a Si dangling bond (backed by three N) with added Cl near the interface of Si3N4 on the polar faces of Al0.25Ga0.75N, 1.0 Å into the amorphous Si3N4 from interface 2, the N face, (000-1), of Al0.25Ga0.75N against Si3N4 | HISS (remark: one site in one model; the site was built around H, so may be tight; a lower structure may be missing; not checked against measurements) | energy released on binding a free Cl atom, with the defect in charge state 0 both before and after: 3.89 eV | chlorine binding energy referenced to the free atom (Fermi energy at the Al0.25Ga0.75N valence-band maximum, positive if favourable): 0.32 eV | Cl removal energy referenced to the free atom at EF = (Ec + Ev)/2 of Al0.25Ga0.75N (positive if bound): 2.62 eV | energy gain on capture of a neutral Cl atom from vacuum (Fermi level at the Al0.25Ga0.75N conduction-band minimum, positive if exothermic): 3.32 eV
S vacancy plus Cl close to the interface between amorphous HfO2 and a WS2 monolayer, 1.5 Å into the monolayer WS2 from interface 1 | r²SCAN+rVV10 (remark: one site in one model; includes a wider rearrangement of the stack; its depth differs with its charge; not checked against measurements) | energy released on binding a free Cl atom, with the defect in charge state -1 both before and after: 3.58 eV | energy released on binding a free Cl atom, with the defect in charge state -2 both before and after: 4.14 eV | binding energy (positive if bound) relative to a free Cl atom, Fermi level at the CBM of monolayer WS2: 3.94 eV
indium dangling bond with two P neighbours and one O neighbour plus an added Cl atom, near an Al2O3/InP(001) (In-terminated) interface, 0.4 Å into the InP from interface 1, the upper cation-terminated (001) face of InP against Al2O3 | r2SCAN meta-GGA (remark: one site in one model; the site was built around H, so may be tight; a lower structure may be missing; the passivant also bonds to other atoms; not checked against measurements) | energy released on binding a free Cl atom, with the defect in charge state 0 both before and after: 4.12 eV | energy gain on capture of a neutral Cl atom from vacuum (Fermi level at the InP conduction-band minimum, positive if exothermic): 4.12 eV
Si(001)/Si2N2O system, Si dangling bond (backed by three Si, a centre of the Pb family) with added Cl near the interface, 0.9 Å into the Si from interface 1 | r2SCAN meta-GGA (remark: one site in one model; the site was built around H, so may be tight; a lower structure may be missing; not checked against measurements) | energy released on binding a free Cl atom, with the defect in charge state 0 both before and after: 2.78 eV | binding energy relative to an isolated Cl atom with the Fermi level at the Si valence band maximum (positive = bound): 2.78 eV | chlorine binding energy referenced to the free atom for a Fermi level in the middle of the silicon band gap (positive when bound): 2.78 eV | binding energy relative to an isolated Cl atom with the Fermi level at the Si conduction band minimum (positive = bound): 2.78 eV